{"formula": "SiH adsorbed on Rh(111) precovered with 7.9 CO per nm²", "case": "1.01 nm² cell", "xc": "rev-vdW-DF2", "shortest Si-Rh distance (adsorbate Si, surface Rh) [Å]": 2.29, "adsorbate Si–H bond length [Å]": 1.49}